Calculated properties

When Mn₆CrP₄ (P6̄m2) is calculated with r2SCAN meta-GGA, the local magnetic moment on Cr is 3.25 μB.
When CrP₄O₁₂ (P2₁) is calculated with r2SCAN+U, the local magnetic moment on Cr is 1.85 μB.
When L21 InHfRh₂ is calculated with r2SCAN meta-GGA, the local magnetic moment on Rh is 0.22 μB.
When Fe2OF3 (Imma) is calculated with r2SCAN+U, the local magnetic moment on O is 0.21 μB.
When TaEuNa₅As₄ (Cc) is calculated with r2SCAN+rVV10, the local magnetic moment on Eu is 6.81 μB and the local magnetic moment on Ta is 0.04 μB.
When PuCeO₄ (R3̄m) is calculated with r2SCAN+U, the local magnetic moment on Ce is 0.04 μB and the local magnetic moment on Pu is 3.64 μB.
We ran r2SCAN meta-GGA on RhNa₂H₂F₈ (C2/m) and found that its local magnetic moment on Rh is 0.58 μB.
We ran r2SCAN meta-GGA on NiPt5Cu4 (P4/mmm) and found that its local magnetic moment on Ni is 1.09 μB.
When UPaCaS₆ (P3̄1c) is calculated with r2SCAN+rVV10, the local magnetic moment on U is 1.17 μB and the local magnetic moment on S is -0.04 μB.
When PtRhCoFe (I4̄m2) is calculated with r2SCAN meta-GGA, the local magnetic moment on Fe is 3.33 μB, the local magnetic moment on Co is 2.25 μB, the local magnetic moment on Rh is 0.83 μB and the local magnetic moment on Pt is 0.43 μB.
We ran r2SCAN+U on PuK₂Cl₄F₂ (P1̄) and found that its local magnetic moment on Pu is 3.47 μB.
We ran r2SCAN meta-GGA on Y4UAs5 (I4/m) and found that its local magnetic moment on U is 2.28 μB.
We ran r2SCAN+U+rVV10 on Cr₂CaRb₃Br₉ (P3̄m1) and found that its local magnetic moment on Cr is 3.67 μB.
When PtRhCo₂ (I4/mmm) is calculated with r2SCAN meta-GGA, the local magnetic moment on Co is 2.26 μB, the local magnetic moment on Rh is 0.89 μB and the local magnetic moment on Pt is 0.44 μB.
We ran r2SCAN meta-GGA on Ni₁₄TiSc (P4/mmm) and found that its local magnetic moment on Sc is -0.09 μB and its local magnetic moment on Ti is -0.19 μB.
When CoSeS (P2₁3) is calculated with r2SCAN meta-GGA, the local magnetic moment on Co is 1.08 μB and the local magnetic moment on Se is -0.04 μB.